Simulation summary

bare amorphous Al2O3 surface, reaction Ru(EtCp)2 → Ru(EtCp)* + EtCp* (Ru(EtCp)2 = bis(ethylcyclopentadienyl)ruthenium), lateral cell area 1.11 nm², under 10 Pa of gas; transition-state theory on rev-vdW-DF2//r2SCAN+rVV10 (remark: this method missed its lab check on sticking probabilities; includes a rearrangement of the surface; one patch of a glass that a learned potential made; the saddle covers only part of the step); Ea(from adsorbed state, 250 °C) in the Arrhenius rate law 2.21 eV; base-10 logarithm of the unimolecular rate constant from the adsorbed state in s⁻¹ at 250 °C -7.4; log10 of the forward rate per site in s⁻¹ at 250 °C, ignoring the reverse reaction -8.1
bare W(110), reaction MoOF4 → MoF4* + O* at a full inhibitor layer of acetylacetone (enol) (bound by Hacac → C5H7O2* + ½ H2; 2.7 per nm²), less one molecule per cell,, 1.48 nm² cell, gas at 10 Pa; transition-state theory on optB88-vdW//r2SCAN+rVV10 (remark: not checked against measurements; its electronic state is in doubt; with estimated vibrations); Ea(from adsorbed state, 400 °C) in the Arrhenius rate law 0.35 eV; base-10 logarithm of the unimolecular rate constant from the adsorbed state in s⁻¹ at 400 °C 10.6; log10 of the reverse rate constant in s⁻¹ at 400 °C 6.2; log10 of the reaction probability per surface collision at 400 °C 0.0
amorphous Si3N4 with 4.3 NH2 and 4.3 NH per nm², carrying the product of N-H* + Ru(EtCp)(dmpd) → N-Ru(EtCp)* + Hdmpd, reaction Ru(EtCp)* + H2 → RuH(EtCp)* + H* (with that H on an atom that held the fragment), 1.16 nm² cell, gas at 10 Pa; transition-state theory on r2SCAN+rVV10 (remark: not checked against measurements; a higher saddle may lie on the way; an unconfirmed saddle; from a constrained structure, not a true saddle; includes a rearrangement of the surface; its edge-sharing tetrahedra may be unusually reactive; one patch of a glass that a learned potential made; the precursor's own reaction is doubtful; the reference surface relaxed to a lower form; the slab has a lower form); Ea(from adsorbed state, 250 °C) in the Arrhenius rate law 0.89 eV; log10 of the attempt frequency for reaction from the adsorbed state in s⁻¹ at 250 °C 12.9; base-10 logarithm of the unimolecular rate constant from the adsorbed state in s⁻¹ at 250 °C 4.4; log10 of the forward rate per site in s⁻¹ at 250 °C, ignoring the reverse reaction -3.8
bare copper(111), reaction HfCl4 → HfCl3* + Cl* at a full inhibitor layer of butylphosphonic acid (bound by BuPO3H2 → PC4H10O3* + ½ H2; 5.4 per nm²), less one molecule per cell,, lateral cell area 1.48 nm², under 10 Pa of gas; transition-state theory on optB88-vdW//r2SCAN+rVV10 (remark: not checked against measurements; from a constrained structure, not a true saddle; the inhibitors move aside, over an unknown barrier; the reference layer relaxed to a lower form; the top may be a constrained point on the way into the layer; with estimated vibrations); Ea(from adsorbed state, 250 °C) in the Arrhenius rate law 0.80 eV; base-10 logarithm of the unimolecular rate constant from the adsorbed state in s⁻¹ at 250 °C 4.3; log10 of the reverse rate constant in s⁻¹ at 250 °C -7.5; log10 of the reaction probability per surface collision at 250 °C -9.2